Simulation summary

Formula  Symmetry  Case  Functional  Remark  Theoretical VBM–CBM gap [eV]  expt.
monoclinic NiP2  C2/c  +1.6% biaxial strain in the (100) plane  GGA-PBEsol  doubtful: the k-points may have missed a band edge, or a crossing of bands  0.26  unstrained NiP2 (monoclinic, C2/c): band gap 0.5 eV (polycrystal, thermal gap extrapolated to 0 K, resistivity vs temperature)
CoZn2O3  Cmc21  no spin  GGA-PBEsol  -  0.00  -
CdTaSbO6  F-43m  -  LDA+U  doubtful: the gap is so narrow that the bands may be crossed or inverted  0.05  -
GaAl2PAs2  Imm2  -  GGA-PBEsol  -  1.44  -